Q: What does DD-PBE0 on HSE06 geometries give for C on B's site next to a vacancy of B in h-BN (P63/mmc) (at the measured lattice, charge -1, spin 1/2, about Cs symmetry, nucleus: B with 3 N at 1.38 to 1.47 Å, 2.86 Å from the atom with the most spin)?
A: The isotropic ¹¹B hyperfine coupling constant is -9.05 MHz, the ¹¹B anisotropic hyperfine constant b (A∥ = a + 2b) is 3.24 MHz, the ¹¹B quadrupolar coupling constant CQ is 3.61 MHz and the local spin population from Voronoi analysis is -0.005 electrons.

Task: estimate the PBEsol on HSE06 geometries result for the Te_Si-B_Si associate in diamond cubic silicon (Fd-3m, no. 227) (charge 0, spin 1/2, about Cs symmetry, nucleus: B with 3 Si at 2.07 Å and 1 Te at 2.40 Å, part of the defect, 4.24 Å from the atom with the most spin) (remark: the cell is far too small for this state; sensitive to the k-mesh).
Answer: isotropic ¹¹B hyperfine coupling constant 2.34 MHz, ¹¹B anisotropic hyperfine constant b (A∥ = a + 2b) 2.20 MHz, ¹¹B quadrupolar coupling constant CQ 2.27 MHz and local spin population from Voronoi analysis 0.041 electrons

Task: estimate the HSE06 hybrid DFT result for the Mg_C-B_C associate in diamond (carbon) (charge 0, spin 1/2, about Cs symmetry, nucleus: B with 3 C at 1.52 Å and 1 Mg at 1.88 Å, part of the defect, 3.24 Å from the atom with the most spin) (remark: in a test radical the isotropic part was over 25% off the all-electron value).
Answer: isotropic ¹¹B hyperfine coupling constant -5.63 MHz and ¹¹B anisotropic hyperfine constant b (A∥ = a + 2b) 0.54 MHz

Task: estimate the HSE06 hybrid DFT result for the C_N-B_Al associate in wurtzite aluminum nitride (charge +2, spin 1/2, about Cs symmetry, nucleus: B with 2 N at 1.50 to 1.51 Å and 1 C at 1.54 Å, part of the defect, 1.54 Å from the atom with the most spin) (remark: in a test radical the isotropic part was over 25% off the all-electron value).
Answer: isotropic ¹¹B hyperfine coupling constant -22.5 MHz and ¹¹B anisotropic hyperfine constant b (A∥ = a + 2b) 1.90 MHz

Q: What does r2SCAN on HSE06 geometries give for the Zn_Ga-B_Ga associate in wurtzite gallium nitride (charge 0, spin 1/2, about C1 symmetry, nucleus: B with 3 N at 1.49 to 1.55 Å, part of the defect, 2.78 Å from the atom with the most spin) (remark: in a test radical the isotropic part was over 25% off the all-electron value)?
A: The isotropic ¹¹B hyperfine coupling constant is -1.23 MHz and the ¹¹B anisotropic hyperfine constant b (A∥ = a + 2b) is 0.43 MHz.

Q: What does r2SCAN on HSE06 geometries give for the H_i-B_Mg associate in cubic magnesium oxide (Fm-3m, no. 225) (charge +1, spin 1/2, about Cs symmetry, nucleus: B with 3 O at 1.47 to 1.51 Å, 1 H at 1.56 Å and 3 Mg at 2.49 to 2.52 Å, part of the defect and with the most spin) (remark: this charge is never the stable one; in a test radical the isotropic part was over 25% off the all-electron value)?
A: The isotropic ¹¹B hyperfine coupling constant is 369 MHz and the ¹¹B anisotropic hyperfine constant b (A∥ = a + 2b) is 32.9 MHz.

Q: What does PBEsol on HSE06 geometries give for B on C's site next to Sc on Si's site in 4H-SiC (P63mc) (4H polytype, charge -1, spin 1/2, on the hexagonal site of C and the quasi-cubic site of Si, about Cs symmetry, nucleus: B with 3 Si at 1.90 to 1.91 Å and 1 Sc at 2.15 Å, part of the defect and with the most spin)?
A: The isotropic ¹¹B hyperfine coupling constant is 34.4 MHz, the ¹¹B anisotropic hyperfine constant b (A∥ = a + 2b) is 32.6 MHz, the ¹¹B quadrupolar coupling constant CQ is 1.92 MHz and the local spin population from Voronoi analysis is 0.491 electrons.